4-atom Cu nanocluster on OH- and H-functionalized Si(100)-(2×1) (one of each per dimer, all OH along one edge of the row), most stable three-dimensional or standing geometry
functional: r2SCAN+rVV10
remark: may include a change of the surface itself; an atom lies within the surface
shortest Cu-Cu distance within the cluster: 2.31 Å
shortest distance to a surface H atom: 1.67 Å
net Bader charge on the cluster: -0.37 e
net Hirshfeld spin moment on the cluster: 0.0 μB
adhesion energy against the free cluster frozen in this shape (positive if bound): 5.17 eV

a 6-atom Cu cluster on α-cristobalite SiO2(101) with 4.9 Cl per nm², lowest flat-lying form
functional: r2SCAN+rVV10
remark: the flat form isn't level
shortest Cu-Cu distance within the cluster: 2.29 Å
shortest distance to a surface Cl atom: 2.30 Å
net Bader charge on the cluster: 0.05 e
net Hirshfeld spin moment on the cluster: 0.0 μB
adhesion energy against the free cluster frozen in this shape (positive if bound): 1.08 eV

Cu2 on F-terminated α-Al2O3(0001) (bridging F density 15.3 nm⁻²), most stable three-dimensional or standing geometry
functional: r2SCAN+rVV10
shortest Cu-Cu distance within the cluster: 2.18 Å
shortest distance to a surface F atom: 2.18 Å
net Bader charge on the cluster: 0.03 e
net Hirshfeld spin moment on the cluster: 0.0 μB
adhesion energy against the free cluster frozen in this shape (positive if bound): 0.39 eV

a 6-atom Cu cluster on bare Si0.5Ge0.5(100), with buckled dimers (p(2×2)), lowest heaped or upright form
functional: r2SCAN+rVV10
remark: an atom lies within the surface
shortest Cu-Cu distance within the cluster: 2.43 Å
shortest distance to a surface Si atom: 2.31 Å
net Bader charge on the cluster: -0.15 e
net Hirshfeld spin moment on the cluster: 0.1 μB
adhesion energy against the free cluster frozen in this shape (positive if bound): 11.94 eV

Cu_5 on F-terminated TiN(111), F filling every site of the next N layer, most stable three-dimensional or standing geometry
functional: r2SCAN+rVV10
remark: an idealized termination
shortest Cu-Cu distance within the cluster: 2.30 Å
shortest distance to a surface F atom: 2.06 Å
net Bader charge on the cluster: 0.58 e
net Hirshfeld spin moment on the cluster: 0.3 μB
adhesion energy against the free cluster frozen in this shape (positive if bound): 1.08 eV

a 5-atom Cu cluster on bare hexagonal La2O3(0001), lowest heaped or upright form
functional: r2SCAN+rVV10
shortest Cu-Cu distance within the cluster: 2.28 Å
shortest distance to a surface O atom: 1.92 Å
net Bader charge on the cluster: -0.03 e
net Hirshfeld spin moment on the cluster: 0.7 μB
adhesion energy against the free cluster frozen in this shape (positive if bound): 4.24 eV